Relaxed structures from a DFT study of Ge on Ga's site at the As core of the perfect 60° dislocation in GaAs (F-43m)

They can include metastable forms and reference structures, such as a clean host or a free molecule. Learned potentials proposed many of the starting structures, and made any amorphous part.

The defect in the dipole's cell (As288Ga287Ge, charge +1), relaxed in r2SCAN:
576
Lattice="18.9511 -19.7375 -0.8986 22.6495 19.7375 0.508 0 0 16.0337" pbc="T T T"
As 24.826 -0.436 -0.231
As 23.018 -3.71 0.011
Ga 18.341 -2.885 -0.002
Ga 25.324 -2.872 0.013
Ga 23.182 -6.173 0.14
As 16.105 -3.758 0.084
As 20.651 -16.861 0.21
Ga 23.028 -16.023 0.207
As 23.188 -13.558 0.236
As 25.606 -10.273 0.229
Ga 20.927 -9.453 0.222
As 20.876 -6.993 0.162
As 27.96 -6.924 0.205
Ga 16.27 -6.2 0.224
As 30.339 -3.438 0.188
Ga 16.127 -16.037 0.269
As 16.278 -13.582 0.327
Ga 25.545 -12.76 0.25
Ga 18.58 -12.741 0.266
As 18.624 -10.286 0.267
Ga 27.95 -9.442 0.268
Ga 30.302 -5.994 0.271
Ga 14.07 -9.482 0.387
As 14.013 -7.059 0.392
Ga 11.646 -3.025 0.423
As 11.136 -0.644 0.391
As 11.787 -10.29 0.512
Ga 32.88 -2.74 0.494
Ga 9.476 -6.375 0.622
As 7.164 -7.052 0.726
As 9.472 -3.99 0.745
As 40.43 -0.438 0.664
As 33.505 -0.32 0.738
Ga 35.917 0.444 0.694
As 36.465 2.867 0.838
Ga 5.17 -2.866 0.876
Ga 1.2 0.44 1.048
Ga 32.141 3.968 1.008
Ga 34.447 7.041 0.961
As 5.708 -0.444 1.075
Ga 8.141 0.289 1.069
As 8.82 2.747 1.14
As 29.905 3.11 1.143
As 32.134 6.357 1.06
As 11.322 6.01 1.245
Ga 27.566 7.074 1.24
Ga 29.817 10.278 1.164
Ge 11.356 3.464 1.262
Ga 13.693 6.923 1.327
As 13.656 9.44 1.274
As 27.525 9.494 1.257
Ga 16.009 10.268 1.348
Ga 25.333 13.584 1.34
Ga 25.449 3.741 1.411
As 18.412 6.152 1.406
As 25.317 6.186 1.352
Ga 20.72 6.982 1.402
As 20.673 9.442 1.376
Ga 22.978 10.279 1.351
As 23.029 12.735 1.38
As 16.064 12.756 1.354
Ga 18.427 13.554 1.397
As 25.503 16.037 1.42
As 14.462 -0.554 1.537
As 16.265 2.829 1.461
As 23.213 2.858 1.502
Ga 18.571 3.688 1.49
As 18.623 16.018 1.458
Ga 20.998 16.862 1.466
As 21.368 -0.443 1.748
Ga 16.692 0.377 1.669
Ga 23.624 0.419 1.73
As 28.277 -0.36 1.772
As 19.524 -3.719 2.024
Ga 21.799 -2.884 1.985
As 26.607 -3.66 2.061
Ga 14.941 -2.947 2.073
Ga 28.952 -2.772 2.12
Ga 30.272 0.904 2.066
Ga 19.541 -16.023 2.222
Ga 22.037 -12.732 2.242
As 22.093 -10.268 2.229
Ga 24.42 -9.452 2.224
As 17.423 -7.016 2.228
As 24.39 -6.978 2.16
Ga 19.701 -6.174 2.159
Ga 26.717 -6.139 2.184
As 17.205 -16.884 2.259
As 19.711 -13.565 2.263
Ga 15.183 -12.731 2.346
As 29.123 -10.326 2.287
Ga 17.485 -9.462 2.277
As 31.478 -6.89 2.306
As 15.201 -10.296 2.376
Ga 12.872 -6.269 2.415
As 12.753 -3.854 2.405
Ga 10.642 -9.524 2.539
Ga 33.857 -6.124 2.454
As 34.017 -3.64 2.505
As 10.616 -7.125 2.599
Ga 36.455 -2.864 2.569
As 36.974 -0.433 2.686
Ga 39.356 0.42 2.677
Ga 6.075 -6.213 2.755
Ga 8.459 -3.106 2.792
Ga 32.574 0.728 2.786
As 6.157 -3.78 2.857
Ga 35.466 3.788 2.862
As 35.542 6.21 2.944
As 2.273 -0.417 3.046
As 33.175 3.084 2.98
As 9.046 -0.736 3.107
Ga 4.65 0.432 3.078
As 5.216 2.861 3.101
Ga 30.999 7.114 3.088
As 30.967 9.515 3.146
Ga 7.656 3.636 3.166
Ga 28.764 3.904 3.165
As 7.753 6.119 3.163
As 28.721 6.311 3.227
As 12.656 2.707 3.309
Ga 10.125 6.884 3.257
As 24.116 9.454 3.347
Ga 12.491 10.318 3.26
Ga 26.397 10.303 3.278
As 26.427 12.739 3.328
Ga 13.143 0.188 3.41
As 26.6 2.912 3.421
Ga 15.013 3.65 3.411
As 14.888 6.127 3.362
As 21.887 6.158 3.412
Ga 17.223 6.97 3.399
Ga 24.166 7.005 3.361
As 17.184 9.444 3.362
Ga 19.515 10.263 3.38
As 19.574 12.728 3.398
Ga 21.904 13.562 3.394
Ga 24.434 16.886 3.44
As 19.77 2.855 3.52
Ga 22.046 3.703 3.491
As 22.098 16.021 3.46
As 17.905 -0.449 3.721
Ga 20.166 0.408 3.711
Ga 27.047 0.496 3.724
As 24.827 -0.435 3.778
As 23.019 -3.71 4.02
Ga 18.342 -2.886 4.007
Ga 25.324 -2.872 4.021
Ga 23.182 -6.173 4.149
As 16.106 -3.759 4.096
As 20.653 -16.861 4.216
Ga 23.031 -16.025 4.215
As 23.189 -13.559 4.244
As 25.606 -10.273 4.238
Ga 20.927 -9.453 4.231
As 20.876 -6.993 4.172
As 27.961 -6.926 4.211
Ga 16.271 -6.201 4.234
As 30.339 -3.438 4.196
Ga 16.127 -16.037 4.277
As 16.278 -13.582 4.336
Ga 25.546 -12.76 4.267
Ga 18.58 -12.742 4.275
As 18.625 -10.286 4.276
Ga 27.953 -9.444 4.277
Ga 30.302 -5.993 4.279
Ga 14.071 -9.483 4.396
As 14.014 -7.06 4.401
Ga 11.647 -3.024 4.431
As 11.136 -0.644 4.4
As 11.787 -10.29 4.521
Ga 32.88 -2.74 4.502
Ga 9.477 -6.374 4.631
As 7.164 -7.052 4.735
As 40.43 -0.438 4.672
As 33.506 -0.32 4.746
Ga 35.917 0.444 4.702
As 9.473 -3.99 4.755
As 36.465 2.867 4.846
Ga 5.168 -2.863 4.886
Ga 32.142 3.968 5.016
Ga 34.447 7.041 4.97
As 5.703 -0.444 5.085
Ga 8.121 0.32 5.085
Ga 1.2 0.441 5.057
As 32.134 6.357 5.069
As 8.815 2.736 5.158
As 29.905 3.109 5.152
Ga 27.566 7.074 5.248
Ga 29.817 10.278 5.173
Ga 11.322 3.465 5.284
As 11.316 6.006 5.265
Ga 13.656 6.929 5.341
As 13.66 9.446 5.284
As 27.525 9.494 5.266
Ga 25.333 13.585 5.349
Ga 25.449 3.741 5.42
As 18.41 6.151 5.417
As 25.317 6.186 5.361
Ga 20.718 6.981 5.411
As 20.672 9.442 5.384
Ga 16.007 10.272 5.358
Ga 22.977 10.279 5.359
As 23.029 12.735 5.389
As 16.066 12.759 5.362
Ga 18.428 13.556 5.405
As 25.502 16.038 5.429
As 14.446 -0.546 5.546
As 16.246 2.831 5.468
As 23.213 2.858 5.511
Ga 18.557 3.686 5.495
As 18.624 16.019 5.467
Ga 20.998 16.862 5.474
Ga 16.677 0.381 5.673
Ga 23.624 0.419 5.739
As 21.367 -0.442 5.758
As 28.277 -0.359 5.781
As 19.523 -3.719 6.034
Ga 21.799 -2.884 5.994
As 26.608 -3.659 6.069
Ga 14.935 -2.937 6.08
Ga 28.952 -2.772 6.128
Ga 30.272 0.904 6.075
Ga 19.541 -16.023 6.23
Ga 22.037 -12.734 6.25
As 22.094 -10.269 6.237
Ga 24.421 -9.451 6.233
As 17.424 -7.016 6.238
As 24.39 -6.977 6.169
Ga 19.701 -6.174 6.168
Ga 26.717 -6.139 6.192
As 17.206 -16.884 6.267
As 19.71 -13.565 6.271
As 29.12 -10.317 6.301
Ga 17.485 -9.462 6.286
As 31.478 -6.887 6.315
Ga 15.183 -12.731 6.355
As 15.201 -10.297 6.385
Ga 12.873 -6.269 6.423
As 12.752 -3.854 6.413
Ga 10.642 -9.524 6.548
Ga 33.857 -6.122 6.462
As 34.018 -3.638 6.513
As 10.616 -7.125 6.608
Ga 36.455 -2.863 6.578
As 36.974 -0.433 6.695
Ga 39.356 0.42 6.686
Ga 6.075 -6.212 6.763
Ga 8.459 -3.101 6.802
Ga 32.574 0.728 6.794
As 6.158 -3.78 6.864
Ga 35.467 3.788 6.871
As 33.176 3.084 6.989
As 35.542 6.21 6.952
As 9.046 -0.732 7.107
As 2.27 -0.417 7.056
Ga 4.645 0.434 7.088
As 5.204 2.862 7.117
Ga 30.999 7.114 7.097
Ga 7.643 3.624 7.155
Ga 28.763 3.904 7.173
As 7.757 6.114 7.171
As 28.721 6.31 7.235
Ga 10.132 6.896 7.247
As 30.967 9.515 7.155
As 12.666 2.702 7.303
Ga 12.489 10.322 7.267
Ga 26.396 10.303 7.286
As 26.426 12.739 7.336
Ga 13.144 0.227 7.428
As 26.6 2.912 7.43
Ga 14.986 3.639 7.429
As 14.881 6.123 7.363
As 21.886 6.158 7.42
Ga 17.211 6.968 7.406
Ga 24.165 7.005 7.369
As 17.183 9.443 7.37
As 24.115 9.454 7.356
Ga 19.513 10.263 7.388
As 19.574 12.728 7.407
Ga 21.903 13.562 7.403
Ga 24.432 16.886 7.449
As 19.764 2.856 7.526
Ga 22.041 3.702 7.498
As 22.098 16.02 7.469
As 17.899 -0.447 7.726
Ga 20.16 0.409 7.719
Ga 27.046 0.496 7.733
As 24.826 -0.436 7.787
As 23.018 -3.709 8.028
Ga 18.338 -2.883 8.015
Ga 25.324 -2.873 8.03
As 16.103 -3.756 8.103
As 20.647 -16.861 8.227
Ga 23.022 -16.025 8.223
As 25.607 -10.273 8.246
Ga 20.928 -9.454 8.239
As 20.876 -6.993 8.18
As 27.96 -6.92 8.221
Ga 16.27 -6.198 8.241
Ga 23.181 -6.172 8.157
As 30.34 -3.436 8.205
Ga 16.129 -16.037 8.286
As 16.278 -13.582 8.345
As 23.188 -13.559 8.252
Ga 25.548 -12.762 8.267
Ga 18.58 -12.742 8.283
As 18.625 -10.286 8.285
Ga 27.951 -9.436 8.284
Ga 30.302 -5.991 8.288
Ga 14.071 -9.482 8.404
As 14.014 -7.06 8.409
Ga 11.645 -3.02 8.437
As 11.138 -0.644 8.401
As 11.787 -10.29 8.529
Ga 32.881 -2.739 8.511
Ga 9.476 -6.374 8.639
As 7.163 -7.052 8.742
As 40.428 -0.438 8.681
Ga 35.918 0.444 8.711
As 9.473 -3.99 8.762
As 33.506 -0.319 8.755
Ga 5.168 -2.862 8.894
As 36.466 2.867 8.855
Ga 32.142 3.968 9.025
Ga 34.447 7.041 8.978
As 5.707 -0.444 9.092
Ga 8.127 0.326 9.085
Ga 1.198 0.44 9.066
As 32.134 6.357 9.077
As 8.82 2.74 9.153
As 29.905 3.11 9.16
Ga 29.816 10.277 9.181
Ga 11.349 3.451 9.274
As 11.316 6.002 9.262
Ga 13.651 6.928 9.341
Ga 27.565 7.074 9.257
As 13.66 9.446 9.29
As 27.524 9.493 9.274
Ga 25.446 3.741 9.428
As 18.408 6.151 9.423
As 25.316 6.186 9.369
Ga 20.715 6.982 9.419
As 20.672 9.442 9.392
Ga 16.006 10.273 9.365
Ga 22.977 10.279 9.367
As 23.029 12.735 9.397
As 16.066 12.759 9.37
Ga 18.427 13.556 9.414
Ga 25.333 13.585 9.357
As 25.502 16.038 9.437
As 16.25 2.834 9.476
As 23.21 2.858 9.519
Ga 18.555 3.686 9.506
As 18.623 16.02 9.475
Ga 20.998 16.862 9.483
As 14.445 -0.545 9.556
Ga 16.674 0.385 9.682
Ga 23.621 0.419 9.747
As 21.364 -0.442 9.765
As 28.278 -0.359 9.79
As 19.521 -3.717 10.041
Ga 21.797 -2.883 10.002
As 26.607 -3.659 10.079
Ga 14.934 -2.932 10.088
Ga 28.952 -2.772 10.137
Ga 30.272 0.904 10.084
Ga 19.541 -16.023 10.241
As 22.094 -10.269 10.246
Ga 24.421 -9.451 10.239
As 17.422 -7.013 10.247
As 24.39 -6.977 10.177
Ga 19.7 -6.173 10.176
Ga 26.717 -6.138 10.202
As 17.206 -16.884 10.278
As 19.71 -13.565 10.28
Ga 22.037 -12.734 10.257
As 29.119 -10.316 10.306
Ga 17.484 -9.46 10.294
As 31.478 -6.887 10.323
Ga 15.183 -12.73 10.364
As 15.201 -10.296 10.393
Ga 12.872 -6.267 10.431
As 12.752 -3.853 10.418
Ga 33.857 -6.122 10.47
As 34.018 -3.638 10.522
Ga 10.641 -9.524 10.556
As 10.616 -7.125 10.615
Ga 36.455 -2.863 10.586
As 36.974 -0.433 10.704
Ga 39.356 0.42 10.695
Ga 6.075 -6.212 10.771
Ga 8.46 -3.1 10.807
Ga 32.574 0.728 10.803
As 6.159 -3.78 10.872
Ga 35.467 3.788 10.879
As 33.176 3.084 10.997
As 35.542 6.21 10.961
As 9.05 -0.731 11.109
As 2.271 -0.417 11.064
Ga 4.646 0.433 11.092
As 5.204 2.861 11.122
Ga 7.644 3.624 11.142
Ga 30.999 7.114 11.105
Ga 28.763 3.904 11.181
As 7.757 6.114 11.174
As 28.72 6.31 11.243
Ga 10.132 6.897 11.236
As 30.967 9.515 11.163
As 12.667 2.704 11.324
Ga 12.489 10.322 11.271
Ga 26.396 10.303 11.295
As 26.427 12.739 11.344
Ga 13.142 0.231 11.436
As 26.6 2.912 11.437
Ga 14.987 3.64 11.435
As 14.881 6.124 11.366
As 21.886 6.158 11.427
Ga 17.212 6.968 11.412
Ga 24.165 7.005 11.377
As 17.183 9.444 11.377
As 24.115 9.454 11.364
Ga 19.513 10.263 11.396
As 19.574 12.728 11.415
Ga 21.903 13.562 11.411
As 19.763 2.856 11.536
Ga 22.04 3.702 11.508
As 22.098 16.021 11.477
Ga 24.433 16.886 11.457
As 17.898 -0.446 11.734
Ga 20.16 0.41 11.728
Ga 27.046 0.496 11.74
As 24.826 -0.435 11.795
As 23.018 -3.71 12.036
Ga 18.338 -2.882 12.024
Ga 25.324 -2.872 12.038
As 16.1 -3.752 12.112
As 20.652 -16.861 12.238
Ga 23.031 -16.025 12.231
Ga 20.927 -9.453 12.247
As 20.876 -6.993 12.188
As 27.961 -6.924 12.231
Ga 23.181 -6.172 12.165
As 30.34 -3.438 12.213
Ga 16.127 -16.036 12.295
As 23.188 -13.559 12.261
Ga 25.545 -12.76 12.266
Ga 18.58 -12.741 12.292
As 18.624 -10.286 12.292
As 25.606 -10.273 12.254
Ga 27.952 -9.443 12.291
Ga 16.268 -6.195 12.251
Ga 30.302 -5.993 12.296
As 16.277 -13.582 12.353
Ga 14.07 -9.481 12.413
As 14.013 -7.058 12.418
Ga 11.646 -3.02 12.442
As 11.138 -0.645 12.409
As 11.787 -10.29 12.537
Ga 32.881 -2.74 12.519
Ga 9.476 -6.375 12.647
As 40.43 -0.438 12.69
Ga 35.918 0.444 12.72
As 7.163 -7.052 12.751
As 9.474 -3.991 12.768
As 33.506 -0.32 12.763
Ga 5.169 -2.864 12.901
As 36.465 2.867 12.864
Ga 32.141 3.968 13.033
Ga 34.447 7.041 12.987
As 5.706 -0.444 13.098
Ga 8.125 0.32 13.086
Ga 1.2 0.44 13.074
As 8.816 2.738 13.149
As 32.134 6.357 13.086
As 29.905 3.109 13.168
Ga 29.817 10.277 13.189
Ga 11.322 3.467 13.263
As 11.317 6.008 13.26
Ga 13.657 6.929 13.342
Ga 27.565 7.074 13.265
As 13.66 9.446 13.297
As 27.525 9.494 13.282
Ga 25.448 3.741 13.436
As 18.41 6.151 13.429
As 25.317 6.186 13.377
Ga 20.718 6.981 13.427
As 20.672 9.442 13.4
Ga 16.008 10.272 13.371
Ga 22.977 10.279 13.376
As 23.029 12.735 13.405
As 16.066 12.759 13.378
Ga 18.428 13.556 13.422
Ga 25.333 13.585 13.365
As 25.503 16.037 13.445
As 16.246 2.831 13.485
As 23.213 2.858 13.527
Ga 18.556 3.687 13.517
As 18.624 16.019 13.484
Ga 20.998 16.862 13.491
As 14.445 -0.537 13.565
Ga 16.679 0.382 13.693
As 21.366 -0.442 13.772
As 28.277 -0.359 13.797
Ga 23.623 0.419 13.755
As 19.523 -3.718 14.048
Ga 21.798 -2.884 14.01
As 26.607 -3.659 14.087
Ga 14.933 -2.93 14.1
Ga 28.951 -2.772 14.145
Ga 30.272 0.904 14.092
Ga 19.541 -16.023 14.248
Ga 24.42 -9.452 14.247
As 24.39 -6.977 14.185
Ga 19.7 -6.173 14.184
Ga 26.717 -6.139 14.21
As 17.205 -16.884 14.285
As 19.711 -13.565 14.288
Ga 22.037 -12.732 14.265
As 22.093 -10.268 14.254
As 29.122 -10.324 14.321
Ga 17.484 -9.462 14.302
As 17.423 -7.015 14.253
As 31.478 -6.89 14.332
Ga 15.183 -12.73 14.372
As 15.201 -10.296 14.401
Ga 12.871 -6.266 14.44
As 12.75 -3.85 14.428
Ga 33.857 -6.124 14.478
As 34.017 -3.64 14.53
Ga 10.642 -9.524 14.565
As 10.616 -7.124 14.624
Ga 36.455 -2.864 14.594
As 36.974 -0.434 14.712
Ga 39.356 0.42 14.703
Ga 6.076 -6.212 14.779
Ga 8.464 -3.104 14.814
Ga 32.574 0.728 14.811
As 6.161 -3.779 14.88
Ga 35.466 3.788 14.888
As 33.175 3.084 15.006
As 35.542 6.21 14.969
As 9.058 -0.731 15.11
As 2.273 -0.417 15.073
Ga 4.65 0.431 15.101
As 5.215 2.86 15.138
Ga 7.655 3.636 15.132
Ga 30.999 7.114 15.113
Ga 28.764 3.904 15.19
As 7.751 6.119 15.182
Ga 10.122 6.887 15.225
As 30.967 9.515 15.171
As 12.666 2.711 15.321
As 28.721 6.31 15.252
Ga 12.491 10.318 15.279
Ga 26.397 10.303 15.303
As 26.6 2.912 15.446
As 14.889 6.126 15.37
As 21.887 6.158 15.436
Ga 17.223 6.97 15.42
Ga 24.166 7.006 15.385
As 17.184 9.444 15.385
As 24.116 9.454 15.372
Ga 19.515 10.264 15.405
As 19.574 12.728 15.423
As 26.427 12.739 15.353
Ga 21.904 13.562 15.419
Ga 13.153 0.203 15.466
As 19.769 2.855 15.542
Ga 15.017 3.65 15.461
Ga 22.045 3.703 15.515
As 22.098 16.02 15.485
Ga 24.433 16.886 15.465
As 17.904 -0.449 15.742
Ga 20.165 0.408 15.736
Ga 27.047 0.496 15.749
